Computed values

| formula | symmetry | case | theory | remark | ¹³⁹La Fermi contact hyperfine coupling [MHz] | anisotropic HF constant b of ¹³⁹La (defined by A∥ = a + 2b) [MHz] |
|---|---|---|---|---|---|---|
| hexagonal La₂O₃ | P3̄m1 | O–H defect pair (Oᵢ–Hᵢ), charge 0, spin 1/2, about Cs symmetry, nucleus: La with 7 O at 2.32 to 2.68 Å, 2.32 Å from the atom with the most spin | PBEsol on HSE06 geometries | this charge is never the stable one; the isotropic part lacks core polarization | 152 | 22.5 |